* ZrMo2O8 (space group P-3m1): r²SCAN+rVV10 theoretical band gap Eg 3.6 eV
* FeCrO3 (space group R3c): r²SCAN+U largest altermagnetic band splitting 0.13 eV, energy of the lowest non-altermagnetic order relative to the lowest altermagnetic order 15.9 meV per magnetic atom